[PET-MAD-S 1.6 (machine-learned potential)] rhombohedral CdMgSTe (R3m): average volume per atom = 28.7 Å³/atom
[HSE06] Sc2Ru3Pt (R-3m): E_form = -0.63 eV atom⁻¹
[HSE06] orthorhombic InSc2YN4 (Cmmm): theoretical direct band gap = 1.832 eV, Voigt–Reuss–Hill shear modulus = 125.5 GPa, isotropic Young's modulus in the Voigt–Reuss–Hill (VRH) scheme = 310.4 GPa, ν_VRH = 0.237, vL (polycrystal) = 7.909 km/s, polycrystalline transverse sound velocity = 4.644 km/s
[PBE0-1/3] hexagonal AlGaIn2O6 (P-6m2), at a pressure of 10 GPa: theoretical direct band gap = 5.793 eV